Computed values

Ba3As [R-3m] was studied in PET-OMat-S (machine-learned potential), where its frequency of the lowest Γ-point optical mode (negative values denote imaginary frequencies) equals 21.83 cm⁻¹.
Within r²SCAN+SOC, a Sr2CuO2Br(11-20) slab [R-3m, No. 166] (film thickness 6.0 Å) is found to have an EA of 1.51 eV.
Within PBEsol, CrPt4 intermetallic [I4/m, No. 87] is found to have a volume per atom of 14.4 Å3/atom.
Within MACE-MPA-0 (machine-learned potential), FeCoNi3 intermetallic [Cmcm, No. 63] (remark: without LO-TO splitting) is found to have a highest Γ-point phonon frequency of 258 cm⁻¹.
The Te_{Sb} defect (site 1 of 2) in ordered In0.75Ga0.25Sb [C2, No. 5] (1-in-12 replacement) was studied in r²SCAN+SOC, where its near-Fermi-level density of states (DOS, window half-width ≈ 0.4 eV) equals 0.391 states/eV per atom.
Within HSE06, Nb2MoAl9 intermetallic [C2/m, No. 12] is found to have a near-Fermi-level density of states (DOS, window half-width ≈ 0.4 eV) of 0.116 states/eV per atom, a degree of spin polarisation around EF of 12.74 % and a highest spin moment of any atom of 0.556 μB.
Within PBEsol, Co3NiAl3 [R3m] is found to have a near-Fermi-level density of states (DOS, window half-width ≈ 0.2 eV) of 0.973 states/eV per atom, a degree of spin polarisation around EF of -41.87 % and a highest spin moment of any atom of 1.292 μB.
Within LDA, the (110) surface of YScN2 [I41/amd] (13.3 Å film) (remark: doubtful: it includes the strain energy of another functional's geometry) is found to have a γ_surf of 2.41 J/m2.
The neutral H_{i} defect in Hf3S4Te2 [P-3m1, No. 164] (36-site supercell) was studied in HSE06+D3(BJ), where its near-Fermi-level density of states (DOS, window half-width ≈ 0.4 eV) equals 0.189 states/eV per atom.
The (100) face of ZrIrSi (zirconium iridium silicide) [Pnma, No. 62] (film thickness 6.5 Å) was studied in PBEsol, where its near-Fermi-level density of states (DOS, window half-width ≈ 0.2 eV) equals 0.774 states/eV per atom.
Within r²SCAN+D3(BJ), W3S5Te [Cm, No. 8] is found to have a volume per atom of 19.4 Å3/atom.
V5O12 (vanadium oxide) [P1, No. 1] was studied in r²SCAN+D3(BJ)-ATM, where its highest spin moment of any atom equals 0.626 μB.
Within PBEsol, the (001) surface of SrZnF4 [I41/a] (8.7 Å film) is found to have a calculated direct band gap of 5.029 eV.
Within PET-OMat-S (machine-learned potential), ZrTa5Ir2 intermetallic [P-4m2, No. 115] is found to have a vt (polycrystal) of 2.376 km s⁻¹ and a Debye temperature from elastic wave velocities of 303.9 K.
A free-standing 2D crystal of Sb2Se2S was studied in LDA (remark: doubtful: it includes the strain energy of another functional's geometry), where its mixing energy relative to isostructural Sb2S3 and Sb2Se3 sheets equals 2.923 meV atom⁻¹.
Within r2SCAN, the (010) face of Ag3Cu4 intermetallic [Cm, No. 8] (film thickness 6.9 Å) is found to have an electron work function of 4.18 eV.